Relaxed structures from a DFT study of Ba on Ga's site in GaAlSb2 (P-4m2)

They can include metastable forms and reference structures, such as a clean host or a free molecule. Learned potentials proposed many of the starting structures, and made any amorphous part.

A periodic cell (Al12BaGa11Sb24, charge -1), relaxed in r2SCAN+rVV10 with forces of up to 0.16 eV/Å left:
48
Lattice="-4.3383 -8.6766 -6.1288 4.3383 -8.6766 6.1288 -8.6766 4.3383 6.1288" pbc="T T T"
Al -6.393 -6.449 -3.126
Sb -6.503 -8.597 -1.554
Sb -2.139 -8.617 -1.617
Sb -6.412 -4.288 -1.565
Sb -2.094 -13.029 -1.462
Sb -2.162 -4.254 -1.54
Ga -4.288 -8.592 -0.083
Ga -8.574 -4.235 -0.076
Ga -4.347 -12.971 -0.031
Ga -8.663 -8.626 -0.008
Ga -4.301 -4.284 0.012
Ga 0.011 -13.291 0.081
Sb -4.293 -10.741 1.42
Sb -0.049 -6.756 1.436
Sb 0.064 -15.495 1.46
Sb -0.031 -11.031 1.454
Sb -4.35 -6.464 1.501
Sb -8.687 -6.414 1.466
Sb -8.663 -2.099 1.511
Sb -4.347 -2.08 1.487
Sb -0.036 -3.331 2.342
Al -2.169 -10.794 3.035
Al -6.428 -10.634 2.959
Al 2.078 -6.403 2.988
Al -10.863 -2.082 3.017
Al 2.04 -10.734 3.054
Al -10.791 -6.525 3.114
Al -2.181 -6.459 3.056
Al -6.527 -6.409 3.058
Al -2.263 -2.155 3.141
Al -6.507 -2.042 3.061
Sb -6.281 -12.745 4.447
Sb 1.975 -8.527 4.475
Sb -6.552 -8.57 4.622
Sb -2.263 -8.625 4.585
Sb -6.495 -4.243 4.592
Sb -6.496 0.157 4.585
Sb -2.291 -4.338 4.696
Ba -8.601 3.1 5.989
Ga -0.082 -8.597 6.056
Ga -8.682 -4.559 6.05
Ga -8.689 -0.263 6.106
Ga -4.387 -8.594 6.15
Ga -4.408 -4.323 6.247
Sb 0.063 -6.469 7.615
Sb -4.357 -2.089 7.67
Sb -4.369 -6.469 7.766
Al -2.062 -6.297 9.153

A periodic cell (Al12BaGa11Sb24, charge +1), relaxed in r2SCAN+rVV10 with forces of up to 0.13 eV/Å left:
48
Lattice="-4.3383 -8.6766 -6.1288 4.3383 -8.6766 6.1288 -8.6766 4.3383 6.1288" pbc="T T T"
Ba -4.271 -8.634 -4.895
Al -6.631 -6.364 -3.026
Sb -2.197 -8.679 -1.657
Sb -6.453 -8.674 -1.638
Sb -2.178 -13.121 -1.507
Sb -6.577 -4.244 -1.457
Sb -2.134 -4.235 -1.469
Ga -4.318 -8.684 -0.066
Ga -8.804 -4.315 -0.071
Ga -4.343 -4.331 -0.018
Sb -8.686 -6.52 1.424
Sb -4.331 -6.513 1.446
Sb -4.349 -2.139 1.433
Sb -4.341 -10.841 1.455
Sb 0.001 -10.829 1.478
Sb 0.008 -6.581 1.484
Sb -8.709 -2.152 1.463
Sb -0.009 -3.027 1.915
Sb 0 -14.242 1.974
Al -6.495 -10.91 3.008
Al -2.189 -10.838 3.013
Al -6.511 -6.5 2.963
Al -2.185 -6.509 3.015
Al -6.512 -2.179 2.965
Al 2.164 -10.771 3.06
Al -10.751 -6.658 3.088
Al -2.289 -2.289 3.089
Al -10.744 -2.009 3.127
Sb -6.419 -8.677 4.468
Sb -2.172 -8.672 4.543
Sb -6.503 -4.341 4.516
Sb -6.422 -0.001 4.468
Sb -6.643 -13.002 4.595
Sb 2.301 -8.684 4.663
Sb -2.249 -4.415 4.657
Ga -8.604 -8.626 5.883
Ga -8.574 -0.123 5.934
Ga 0.04 -8.657 5.983
Ga -8.666 -4.355 6.014
Ga -4.322 -8.663 6.08
Ga -0.028 -4.346 6.113
Ga -4.312 -0.034 6.054
Ga -4.413 -4.375 6.154
Sb -4.364 -6.544 7.638
Sb -0.027 -6.528 7.591
Sb -4.338 -2.174 7.606
Al -2.175 -6.434 9.157
Al -6.495 -2.264 9.173

A periodic cell (Al12BaGa11Sb24, atomic moments summing to 0.5 μB), relaxed in r2SCAN+rVV10 with forces of up to 0.14 eV/Å left:
48
Lattice="-4.3383 -8.6766 -6.1288 4.3383 -8.6766 6.1288 -8.6766 4.3383 6.1288" pbc="T T T"
Ba -4.262 -8.62 -5.011
Al -6.643 -6.411 -3.017
Sb -6.492 -8.678 -1.604
Sb -2.175 -8.673 -1.635
Sb -2.142 -13.119 -1.515
Sb -6.577 -4.26 -1.483
Sb -2.131 -4.234 -1.469
Ga -4.318 -8.678 -0.071
Ga -8.788 -4.301 -0.074
Ga -4.348 -4.341 -0.026
Sb -4.328 -10.843 1.438
Sb 0.004 -10.813 1.403
Sb 0.01 -6.561 1.423
Sb -8.681 -6.505 1.431
Sb -4.351 -2.141 1.43
Sb -4.331 -6.518 1.457
Sb -8.707 -2.146 1.464
Sb 0.007 -3.009 2.042
Sb 0.007 -14.246 2.115
Al -6.482 -10.893 2.99
Al -2.158 -10.849 2.981
Al 2.123 -10.795 3.033
Al -6.509 -6.51 2.981
Al -2.156 -6.505 2.994
Al -6.51 -2.168 2.975
Al -10.722 -6.623 3.123
Al -2.299 -2.264 3.106
Al -10.726 -2.033 3.153
Sb -6.603 -13.01 4.543
Sb -6.461 -8.692 4.489
Sb -2.175 -8.68 4.516
Sb -6.498 -4.338 4.511
Sb -6.457 0.012 4.49
Sb 2.276 -8.691 4.608
Sb -2.256 -4.412 4.648
Ga -8.617 -8.675 5.983
Ga 0.035 -8.675 5.963
Ga -8.658 -4.339 6.022
Ga -8.597 -0.045 6.008
Ga -4.332 -8.666 6.059
Ga -0.01 -4.347 6.083
Ga -4.347 -0.031 6.078
Ga -4.41 -4.391 6.158
Sb -4.375 -6.559 7.642
Sb -0.015 -6.537 7.559
Sb -4.348 -2.183 7.611
Al -2.159 -6.459 9.13
Al -6.527 -2.25 9.152

A periodic cell (Al12BaGa11Sb24, charge +1), relaxed in r2SCAN+rVV10 with forces of up to 0.14 eV/Å left:
48
Lattice="-4.3383 -8.6766 -6.1288 4.3383 -8.6766 6.1288 -8.6766 4.3383 6.1288" pbc="T T T"
Al -6.441 -6.457 -3.13
Al -2.221 -6.388 -3.072
Al -2.133 -10.855 -2.91
Sb -2.149 -8.585 -1.552
Sb -6.382 -4.301 -1.555
Sb -2.144 -13.064 -1.452
Sb -6.529 -8.587 -1.519
Sb -2.149 -4.27 -1.483
Ga -4.319 -8.611 -0.074
Ga -0.004 -8.741 -0.003
Ga -8.7 -8.608 -0.014
Ga -0.02 -4.456 0.047
Ga -4.284 -4.339 0.039
Ga -8.524 -4.221 -0.032
Ga -0.002 -13.095 0.102
Sb 0.037 -15.315 1.483
Sb -0.006 -10.886 1.522
Sb -4.346 -10.779 1.473
Sb -4.392 -6.505 1.527
Sb -8.757 -6.427 1.487
Sb -8.726 -2.072 1.499
Sb -4.404 -2.132 1.476
Sb -0.031 -6.611 1.551
Sb -0.132 -2.847 2.153
Al -6.58 -10.539 2.938
Al -2.179 -10.796 3.044
Al -6.564 -2.045 3.039
Al 2.126 -10.763 3.097
Al -2.224 -6.473 3.064
Al 2.115 -6.532 3.11
Al -6.572 -6.385 3.063
Al -2.413 -2.131 3.207
Sb -5.717 -12.804 3.91
Sb 2.297 -8.664 4.629
Sb -2.182 -8.646 4.579
Sb -6.572 -8.533 4.631
Sb -6.54 -4.215 4.589
Sb -6.533 0.147 4.602
Sb -2.27 -4.354 4.68
Ga 0.066 -8.709 5.979
Ba -7.795 3.49 6.035
Ga -4.348 -8.603 6.081
Ga -0.03 -4.323 6.117
Ga -4.427 -4.313 6.19
Sb 0.109 -6.577 7.51
Sb -4.442 -2.095 7.626
Sb -4.385 -6.49 7.67
Al -2.068 -6.483 8.969

A periodic cell (Al12BaGa11Sb24, atomic moments summing to 0.5 μB), relaxed in r2SCAN+rVV10:
48
Lattice="-4.3383 -8.6766 -6.1288 4.3383 -8.6766 6.1288 -8.6766 4.3383 6.1288" pbc="T T T"
Al -2.291 -10.915 -3.043
Al -6.787 -6.519 -2.945
Al -2.156 -6.395 -2.929
Sb -2.154 -8.673 -1.597
Sb -2.224 -13.084 -1.524
Sb -6.56 -8.729 -1.523
Sb -6.445 -4.333 -1.437
Sb -2.095 -4.248 -1.422
Ga -4.321 -8.608 -0.108
Ga -0.074 -12.916 0.005
Ga -0.026 -8.593 -0.02
Ga -8.58 -4.389 0.077
Ga -4.275 -4.345 0.054
Ga 0.03 -4.25 0.125
Sb -4.293 -10.784 1.362
Sb -0.03 -10.749 1.502
Sb -8.783 -6.589 1.541
Sb -4.381 -6.541 1.526
Sb -0.038 -6.473 1.531
Sb -8.764 -2.164 1.517
Sb -4.382 -2.168 1.523
Sb -0.047 -2.052 1.514
Sb -0.159 -14.517 2.106
Al -6.46 -10.849 2.864
Al -2.213 -10.899 3.032
Al -6.585 -6.595 3.042
Al -2.191 -2.208 3.042
Al 2.127 -10.834 3.055
Al -2.21 -6.561 3.06
Al 2.098 -6.622 3.099
Al -6.564 -2.233 3.057
Sb -5.591 -13.15 3.883
Sb -6.558 -8.793 4.593
Sb -2.162 -8.743 4.564
Sb 2.308 -8.747 4.63
Sb -6.553 -4.414 4.569
Sb -2.214 -4.38 4.573
Sb -6.565 -0.083 4.627
Ga 0.079 -8.783 5.993
Ba -7.755 -12.257 6.073
Ga -4.339 -8.723 6.064
Ga -4.372 -4.386 6.093
Ga -0.058 -4.382 6.119
Ga -4.381 -0.071 6.13
Sb -0.073 -6.644 7.529
Sb -4.424 -6.573 7.587
Sb -4.412 -2.242 7.648
Al -2.249 -6.713 9.085

A periodic cell (Al12BaGa11Sb24, atomic moments summing to 0.5 μB), relaxed in r2SCAN+rVV10 with forces of up to 0.15 eV/Å left:
48
Lattice="-4.3383 -8.6766 -6.1288 4.3383 -8.6766 6.1288 -8.6766 4.3383 6.1288" pbc="T T T"
Al -6.484 -6.445 -3.116
Al -2.228 -6.389 -3.088
Al -2.133 -10.88 -2.932
Sb -2.169 -8.596 -1.605
Sb -6.544 -8.591 -1.546
Sb -6.442 -4.293 -1.544
Sb -2.193 -4.267 -1.496
Sb -2.161 -13.059 -1.439
Ga -4.324 -8.6 -0.099
Ga -0.047 -8.823 -0.042
Ga -0.044 -4.529 0.007
Ga -8.597 -4.271 -0.027
Ga -4.33 -4.317 0.039
Ga -0.022 -13.177 0.099
Sb -4.35 -10.739 1.415
Sb 0.007 -15.361 1.502
Sb -0.055 -10.95 1.5
Sb -0.063 -6.694 1.492
Sb -8.76 -6.471 1.479
Sb -4.399 -6.496 1.508
Sb -8.737 -2.105 1.486
Sb -4.41 -2.114 1.483
Sb -0.108 -3.096 2.249
Al -6.549 -10.588 2.899
Al -2.227 -10.805 3.034
Al -6.578 -2.085 3.036
Al 2.066 -10.77 3.081
Al -2.23 -6.462 3.051
Al 2.073 -6.5 3.072
Al -6.578 -6.43 3.052
Al -2.371 -2.133 3.165
Sb -5.89 -12.845 4.021
Sb -6.592 -8.586 4.613
Sb -2.212 -8.639 4.555
Sb 2.207 -8.636 4.587
Sb -6.562 -4.264 4.579
Sb -6.551 0.105 4.582
Sb -2.316 -4.338 4.676
Ga 0.009 -8.685 5.994
Ga -4.373 -8.637 6.07
Ga -0.068 -4.312 6.12
Ga -4.374 0.023 6.097
Ba -8.009 3.357 6.12
Ga -4.456 -4.356 6.196
Sb 0.048 -6.55 7.539
Sb -4.448 -2.126 7.627
Sb -4.428 -6.526 7.676
Al -2.123 -6.488 9.012

A periodic cell (Al12BaGa11Sb24, charge -1), relaxed in r2SCAN+rVV10:
48
Lattice="-4.3383 -8.6766 -6.1288 4.3383 -8.6766 6.1288 -8.6766 4.3383 6.1288" pbc="T T T"
Al -2.21 -10.908 -3.019
Al -6.603 -6.474 -2.964
Al -2.122 -6.393 -2.913
Sb -2.158 -8.666 -1.554
Sb -2.173 -13.108 -1.524
Sb -6.503 -8.709 -1.532
Sb -6.587 -4.305 -1.392
Sb -2.068 -4.243 -1.378
Ga -0.023 -12.77 -0.005
Ga -4.32 -8.663 -0.023
Ga -4.335 -4.318 0.037
Ga -8.756 -4.377 0.05
Ga 0.077 -4.083 0.116
Sb -0.016 -10.598 1.442
Sb -4.294 -10.849 1.46
Sb -8.732 -6.577 1.54
Sb -4.357 -6.52 1.534
Sb -0.007 -6.325 1.501
Sb -8.761 -2.181 1.525
Sb -4.341 -2.152 1.541
Sb 0.044 -1.922 1.547
Sb -0.029 -13.938 2.406
Al -6.443 -11.005 2.988
Al -6.541 -2.228 3.041
Al -2.116 -2.197 3.044
Al -2.151 -10.892 3.054
Al -6.55 -6.594 3.051
Al 2.113 -6.628 3.051
Al -2.17 -6.523 3.054
Sb -6.332 -13.233 4.386
Sb 2.112 -8.833 4.485
Sb -6.551 -8.802 4.56
Sb -2.22 -8.716 4.562
Sb -6.522 -4.397 4.565
Sb -2.183 -4.362 4.594
Sb -6.521 -0.074 4.606
Ga -0.002 -8.77 5.99
Ga -4.381 -8.722 6.081
Ga -4.354 -4.389 6.112
Ga -0.007 -4.379 6.123
Ga -8.679 -4.104 6.087
Ga -4.344 -0.062 6.127
Ba -8.541 -11.863 6.234
Sb 0.065 -6.621 7.532
Sb -4.344 -6.582 7.604
Sb -4.352 -2.237 7.655
Al -2.089 -6.695 9.058
Al -6.549 -6.595 9.104

A periodic cell (Al12BaGa11Sb24, charge -1), relaxed in r2SCAN+rVV10 with forces of up to 0.15 eV/Å left:
48
Lattice="-4.3383 -8.6766 -6.1288 4.3383 -8.6766 6.1288 -8.6766 4.3383 6.1288" pbc="T T T"
Al -6.425 -6.434 -3.116
Sb -6.511 -8.603 -1.568
Sb -2.162 -8.613 -1.63
Sb -6.449 -4.276 -1.563
Sb -2.185 -4.229 -1.526
Sb -2.096 -13.031 -1.449
Ga -4.307 -8.607 -0.086
Ga -8.625 -4.241 -0.084
Ga -8.674 -8.616 -0.026
Ga -0.024 -4.57 -0.034
Ga -4.331 -4.289 0.015
Ba 0.022 -1.176 0.048
Ga 0.038 -13.231 0.059
Sb -4.31 -10.76 1.418
Sb -0.067 -6.753 1.407
Sb 0.058 -15.39 1.492
Sb -0.025 -10.995 1.452
Sb -4.356 -6.475 1.493
Sb -8.707 -6.418 1.462
Sb -8.67 -2.094 1.493
Sb -4.344 -2.08 1.48
Sb -0.047 -3.401 2.381
Al -6.453 -10.647 2.946
Al -2.178 -10.796 3.018
Al -2.184 -6.46 3.042
Al -6.536 -6.402 3.035
Al 2.054 -6.376 2.962
Al -10.848 -2.052 3.034
Al -6.513 -2.029 3.045
Al 2.052 -10.723 3.056
Al -10.802 -6.535 3.121
Al -2.277 -2.182 3.161
Sb -6.359 -12.756 4.455
Sb 2.017 -8.504 4.455
Sb -6.534 -8.563 4.589
Sb -2.238 -8.628 4.564
Sb -6.505 -4.237 4.565
Sb -6.515 0.163 4.581
Sb -2.31 -4.36 4.712
Ga -0.052 -8.596 6.04
Ga -8.693 -4.548 6.019
Ga -4.371 -8.592 6.12
Ga -0.018 -4.314 6.103
Ga -4.443 -4.323 6.245
Sb 0.037 -6.475 7.626
Sb -4.377 -2.079 7.649
Sb -4.383 -6.48 7.739
Al -2.105 -6.304 9.159

A periodic cell (Al12BaGa11Sb24, charge -1), relaxed in r2SCAN+rVV10 with forces of up to 0.12 eV/Å left:
48
Lattice="-4.3383 -8.6766 -6.1288 4.3383 -8.6766 6.1288 -8.6766 4.3383 6.1288" pbc="T T T"
Ba -4.283 -8.652 -5.07
Al -6.644 -6.444 -3.02
Sb -6.524 -8.677 -1.581
Sb -2.157 -8.663 -1.61
Sb -2.113 -13.103 -1.531
Sb -6.589 -4.274 -1.502
Sb -2.133 -4.237 -1.476
Ga -4.325 -8.674 -0.075
Ga -8.778 -4.291 -0.074
Ga -4.358 -4.346 -0.037
Sb 0.009 -10.827 1.347
Sb -4.324 -10.85 1.422
Sb -8.67 -6.496 1.433
Sb 0.011 -6.529 1.358
Sb -4.353 -2.137 1.424
Sb -4.332 -6.518 1.464
Sb -8.692 -2.144 1.467
Sb 0.023 -14.237 2.226
Sb 0.028 -3.065 2.213
Al -6.475 -10.887 2.98
Al -2.136 -10.865 2.951
Al 2.088 -10.812 3.018
Al 2.117 -6.565 3.001
Al -6.506 -6.516 2.994
Al -2.13 -6.5 2.968
Al -6.501 -2.154 2.989
Al -10.69 -6.576 3.143
Al -2.303 -2.238 3.112
Al -10.706 -2.06 3.16
Sb -6.591 -13.01 4.527
Sb -6.478 -8.704 4.5
Sb -2.173 -8.685 4.487
Sb -6.491 -4.337 4.51
Sb -6.487 0.034 4.503
Sb 2.261 -8.684 4.565
Sb -2.275 -4.407 4.632
Ga 0.031 -8.681 5.946
Ga -8.623 -8.755 6.043
Ga -4.328 -8.668 6.045
Ga -8.648 -4.335 6.032
Ga -0.003 -4.342 6.042
Ga -4.375 -0.03 6.089
Ga -8.624 0.069 6.066
Ga -4.406 -4.409 6.167
Sb -0.007 -6.534 7.531
Sb -4.357 -2.189 7.615
Sb -4.382 -6.575 7.655
Al -2.14 -6.462 9.113

A periodic cell (Al12BaGa11Sb24, charge +1), relaxed in r2SCAN+rVV10 with forces of up to 0.13 eV/Å left:
48
Lattice="-4.3383 -8.6766 -6.1288 4.3383 -8.6766 6.1288 -8.6766 4.3383 6.1288" pbc="T T T"
Al -6.469 -6.47 -3.12
Al -2.251 -6.41 -3.076
Al -2.148 -10.884 -2.91
Sb -2.185 -8.61 -1.558
Sb -6.548 -8.604 -1.512
Sb -6.392 -4.316 -1.549
Sb -2.178 -4.296 -1.486
Sb -2.163 -13.087 -1.442
Ga -4.341 -8.634 -0.059
Ga -0.04 -8.76 -0.014
Ba -12.122 -5.2 -0.041
Ga -0.041 -4.466 0.034
Ga -8.533 -4.244 -0.028
Ga -0.021 -13.114 0.11
Ga -4.299 -4.358 0.051
Sb 0.004 -15.333 1.49
Sb -0.032 -10.898 1.522
Sb -4.369 -10.803 1.484
Sb -0.052 -6.631 1.542
Sb -8.771 -6.456 1.489
Sb -4.41 -6.525 1.538
Sb -4.42 -2.151 1.483
Sb -8.754 -2.098 1.499
Sb -0.15 -2.862 2.145
Al -6.612 -10.563 2.942
Al -2.199 -10.813 3.049
Al -6.588 -2.063 3.034
Al 2.105 -10.787 3.092
Al 2.092 -6.556 3.111
Al -2.238 -6.488 3.064
Al -6.592 -6.407 3.067
Al -2.428 -2.144 3.208
Sb -5.726 -12.827 3.906
Sb -2.185 -8.66 4.576
Sb 2.306 -8.689 4.634
Sb -6.591 -8.557 4.633
Sb -6.568 -4.233 4.585
Sb -6.552 0.128 4.599
Sb -2.289 -4.372 4.681
Ga 0.069 -8.732 5.98
Ga -4.358 -8.634 6.072
Ga -0.052 -4.345 6.125
Ga -4.384 0.036 6.116
Ga -4.451 -4.343 6.18
Sb 0.087 -6.601 7.515
Sb -4.465 -2.128 7.624
Sb -4.406 -6.518 7.66
Al -2.095 -6.504 8.967

A periodic cell (Al12BaGa11Sb24, atomic moments summing to 0.5 μB), relaxed in r2SCAN+rVV10 with forces of up to 0.11 eV/Å left:
48
Lattice="-4.3383 -8.6766 -6.1288 4.3383 -8.6766 6.1288 -8.6766 4.3383 6.1288" pbc="T T T"
Al -6.499 -6.433 -3.101
Al -2.225 -6.39 -3.075
Al -2.126 -10.895 -2.906
Sb -2.156 -8.599 -1.594
Sb -6.541 -8.583 -1.536
Sb -6.424 -4.282 -1.533
Sb -2.18 -4.272 -1.488
Sb -2.152 -13.075 -1.425
Ga -4.317 -8.601 -0.095
Ga -0.031 -8.797 -0.025
Ga -0.034 -4.504 0.016
Ga -8.572 -4.264 -0.011
Ga -4.314 -4.319 0.046
Ga -0.012 -13.153 0.111
Sb -4.353 -10.74 1.424
Sb -0.003 -15.325 1.529
Sb -0.041 -10.928 1.512
Sb -0.047 -6.668 1.509
Sb -8.755 -6.47 1.496
Sb -4.393 -6.498 1.514
Sb -8.736 -2.096 1.495
Sb -4.402 -2.11 1.482
Sb -0.107 -3.045 2.232
Al -6.553 -10.603 2.921
Al -2.221 -10.8 3.033
Al -6.57 -2.082 3.039
Al 2.086 -10.778 3.09
Al -2.223 -6.458 3.055
Al 2.091 -6.521 3.092
Al -6.569 -6.433 3.061
Al -2.374 -2.121 3.171
Sb -5.798 -12.867 3.973
Sb 2.271 -8.658 4.609
Sb -6.583 -8.592 4.621
Sb -2.186 -8.637 4.557
Sb -6.553 -4.261 4.581
Sb -6.544 0.105 4.596
Sb -2.306 -4.331 4.673
Ga 0.052 -8.686 5.984
Ga -4.354 -8.636 6.065
Ga -0.064 -4.314 6.126
Ga -4.366 0.026 6.111
Ga -4.444 -4.354 6.195
Ba -7.896 3.439 6.157
Sb 0.049 -6.558 7.536
Sb -4.441 -2.128 7.634
Sb -4.422 -6.528 7.669
Al -2.126 -6.509 9.011

A periodic cell (Al24BaGa23Sb48, atomic moments summing to 0.5 μB), relaxed in r2SCAN+rVV10:
96
Lattice="8.6766 0 -12.2576 4.3383 13.0149 -6.1288 8.6766 4.3383 12.2576" pbc="T T T"
Ba 13.002 13.066 -17.241
Sb 10.873 13.017 -13.829
Sb 15.149 13.018 -13.821
Sb 10.773 8.627 -13.672
Ga 13.009 13.018 -12.252
Ga 13.006 8.672 -12.231
Sb 13.003 6.507 -10.711
Sb 8.67 6.58 -10.737
Sb 8.681 10.907 -10.709
Sb 13.011 10.854 -10.728
Sb 17.346 15.172 -10.723
Sb 8.684 3.117 -10.184
Al 10.832 6.509 -9.174
Al 15.178 10.848 -9.182
Al 6.51 10.918 -9.18
Al 10.849 10.854 -9.179
Al 15.177 15.176 -9.188
Al 10.946 2.286 -9.092
Sb 6.546 8.688 -7.703
Sb 10.837 8.685 -7.638
Sb 15.166 8.679 -7.644
Sb 6.401 13.012 -7.591
Sb 10.864 13.018 -7.637
Sb 15.182 13.016 -7.637
Sb 6.416 4.403 -7.528
Sb 10.904 4.412 -7.529
Ga 8.636 13.021 -6.219
Ga 8.662 4.351 -6.102
Ga 8.667 8.675 -6.118
Ga 13.005 8.683 -6.115
Ga 13.016 13.021 -6.116
Ga 17.351 13.008 -6.118
Ga 13.056 4.382 -6.025
Sb 4.335 2.116 -4.586
Sb 8.669 2.174 -4.6
Sb 4.313 6.433 -4.59
Sb 8.664 6.524 -4.583
Sb 17.34 10.844 -4.601
Sb 8.668 10.872 -4.631
Sb 12.992 10.86 -4.599
Sb 12.994 15.192 -4.594
Sb 17.332 15.206 -4.633
Sb 13.028 6.56 -4.544
Sb 4.333 9.984 -4.124
Al 2.173 2.085 -3.055
Al 6.503 2.156 -3.056
Al 6.49 6.5 -3.053
Al 10.821 10.84 -3.06
Al 15.164 10.85 -3.066
Al 19.506 10.865 -3.057
Al 15.172 15.181 -3.071
Al 10.835 6.515 -3.045
Al 15.192 6.457 -3.022
Al 6.594 10.738 -2.974
Al 19.418 15.085 -2.991
Sb 2.209 4.32 -1.579
Sb 6.483 4.331 -1.516
Sb 10.801 4.338 -1.524
Sb 15.254 4.326 -1.476
Sb 10.837 8.681 -1.498
Sb 15.162 8.674 -1.543
Sb 10.836 13.014 -1.526
Sb 15.156 13.023 -1.521
Sb 6.554 8.61 -1.42
Ga 13.025 4.334 -0.098
Ga 17.373 8.845 -0.137
Ga 4.325 4.343 0.013
Ga 8.648 4.33 0.001
Ga 13.016 8.685 0.01
Ga 8.667 13.016 -0.018
Ga 12.997 13.028 0.012
Ga 8.714 8.637 0.079
Ga 17.276 13.09 0.065
Sb 4.337 2.156 1.503
Sb 13.011 6.489 1.496
Sb 8.662 10.853 1.526
Sb 13.005 10.855 1.531
Sb 13.008 15.19 1.543
Sb 8.684 6.471 1.572
Al 6.486 2.175 3.076
Al 6.498 6.497 3.089
Al 10.865 6.488 3.08
Al 10.83 10.841 3.063
Al 15.179 10.822 3.066
Al 10.832 15.224 3.081
Al 15.086 6.628 3.152
Sb 6.496 4.338 4.635
Sb 10.844 4.327 4.611
Sb 10.82 8.67 4.608
Sb 10.816 13.02 4.583
Ga 13.024 12.82 5.993
Ga 8.673 4.335 6.144
Ga 13.018 4.334 6.102
Ga 8.657 8.662 6.135
Ga 12.93 8.615 6.205
Sb 8.671 6.506 7.67

A periodic cell (Al24BaGa23Sb48, charge -1), relaxed in r2SCAN+rVV10:
96
Lattice="8.6766 0 -12.2576 4.3383 13.0149 -6.1288 8.6766 4.3383 12.2576" pbc="T T T"
Sb 10.851 13.026 -13.799
Sb 15.168 13.009 -13.807
Sb 10.76 8.618 -13.686
Ga 13.027 8.656 -12.262
Ga 8.701 12.896 -12.257
Ga 13.013 12.99 -12.265
Ga 8.66 4.168 -12.196
Ga 8.632 8.508 -12.179
Sb 8.688 1.898 -10.861
Sb 8.706 10.725 -10.755
Sb 17.313 15.134 -10.76
Sb 8.645 6.363 -10.674
Sb 13.02 6.497 -10.717
Sb 13.035 10.828 -10.733
Al 6.609 2.165 -9.26
Al 10.766 2.155 -9.251
Al 6.488 6.515 -9.155
Al 10.842 6.481 -9.184
Al 10.86 10.839 -9.206
Al 15.2 10.841 -9.184
Al 6.6 10.949 -9.194
Sb 6.744 13.154 -7.751
Sb 6.528 4.313 -7.683
Sb 10.852 4.302 -7.664
Sb 10.813 8.676 -7.677
Sb 10.966 13.001 -7.656
Sb 6.508 8.728 -7.641
Sb 15.18 8.679 -7.638
Sb 15.234 13.009 -7.64
Ga 12.974 8.693 -6.165
Ga 8.803 13.06 -6.167
Ga 8.685 4.333 -6.141
Ga 12.999 4.319 -6.118
Ga 4.353 8.373 -6.09
Ga 8.674 8.681 -6.108
Ga 13.088 12.99 -6.103
Ga 17.379 13.014 -6.095
Sb 4.378 2.064 -4.653
Sb 12.956 6.538 -4.661
Sb 8.682 2.157 -4.621
Sb 4.341 6.226 -4.596
Sb 8.659 6.499 -4.603
Sb 13.018 10.82 -4.585
Sb 17.353 10.843 -4.577
Sb 8.693 10.882 -4.626
Sb 13.021 15.153 -4.576
Sb 17.356 15.217 -4.62
Sb 4.348 9.652 -3.755
Al 6.52 2.148 -3.073
Al 2.23 2.238 -3.131
Al 10.832 2.166 -3.054
Al 10.825 6.516 -3.058
Al 15.111 6.58 -3.14
Al 2.175 6.493 -3.036
Al 6.502 6.494 -3.036
Al 6.598 10.782 -2.98
Al 10.841 10.842 -3.04
Al 15.179 10.845 -3.026
Al 19.454 15.136 -2.976
Al 10.844 15.182 -3.039
Al 15.201 15.174 -3.043
Sb 14.938 4.469 -1.647
Sb 2.139 4.331 -1.496
Sb 6.466 4.309 -1.515
Sb 10.738 4.341 -1.52
Sb 10.85 8.67 -1.489
Sb 15.191 8.671 -1.502
Sb 10.841 13.014 -1.495
Sb 15.168 13.012 -1.483
Sb 6.627 8.619 -1.407
Ga 4.311 4.322 0.018
Ga 8.606 4.299 0.022
Ga 12.903 4.378 -0.032
Ga 13.024 8.663 0.02
Ga 8.643 12.975 -0.019
Ga 8.748 8.597 0.13
Ga 13.002 13.045 0.05
Sb 13.014 10.85 1.539
Sb 4.341 2.164 1.552
Sb 8.699 6.422 1.604
Sb 13.024 6.501 1.557
Sb 8.704 10.835 1.555
Sb 13.016 15.215 1.603
Al 6.503 6.496 3.098
Al 10.871 6.478 3.11
Al 10.866 10.875 3.099
Al 10.758 15.27 3.057
Sb 6.509 4.329 4.641
Sb 10.858 4.311 4.645
Sb 10.839 8.673 4.608
Sb 10.868 13.069 4.634
Ga 13.049 8.493 6.059
Ga 8.675 8.676 6.147
Ba 12.992 16.118 6.072
Ga 8.679 4.338 6.163
Sb 8.674 6.516 7.669

A periodic cell (Al12BaGa11Sb24, charge -1), relaxed in r2SCAN+rVV10 with forces of up to 0.13 eV/Å left:
48
Lattice="-4.3383 -8.6766 -6.1288 4.3383 -8.6766 6.1288 -8.6766 4.3383 6.1288" pbc="T T T"
Al -2.153 -10.995 -3.018
Al -6.624 -6.441 -2.942
Al -2.104 -6.387 -2.927
Sb -6.473 -8.733 -1.593
Sb -2.17 -8.705 -1.63
Sb -2.165 -13.169 -1.528
Sb -6.625 -4.284 -1.39
Sb -2.078 -4.253 -1.391
Ga -4.302 -8.693 -0.061
Ga -8.831 -4.369 0.019
Ga -4.346 -4.342 0.013
Ba 0.041 -16.593 0.615
Sb -4.299 -10.867 1.442
Sb -0.017 -10.706 1.365
Sb -8.712 -6.583 1.49
Sb -4.342 -6.547 1.493
Sb -0.001 -6.506 1.47
Sb -8.753 -2.183 1.509
Sb -4.32 -2.163 1.5
Sb 0.052 -2.324 1.62
Sb -0.022 -13.926 2.408
Al -6.456 -10.96 2.976
Al -2.139 -10.903 3.013
Al -6.53 -6.586 3.009
Al -2.166 -6.565 3.028
Al -6.518 -2.213 2.99
Al -2.145 -2.287 3.058
Sb -6.505 -13.134 4.446
Sb -6.518 -8.779 4.523
Sb 2.202 -8.806 4.479
Sb -6.498 -4.388 4.509
Sb -2.178 -8.738 4.552
Sb -2.197 -4.43 4.607
Sb -6.499 -0.067 4.55
Ga 0.055 -8.745 5.979
Ga -8.672 -4.23 6.008
Ga -4.355 -8.73 6.061
Ga -8.673 -8.615 6.078
Ga -4.37 -4.408 6.107
Ga 0 -4.394 6.109
Ga -4.327 -0.062 6.066
Ga -8.58 0.004 6.178
Sb -4.36 -6.593 7.599
Sb 0.039 -6.6 7.567
Sb -4.333 -2.223 7.6
Al -6.571 -6.587 9.094
Al -2.137 -6.608 9.098
Al -6.525 -2.299 9.14
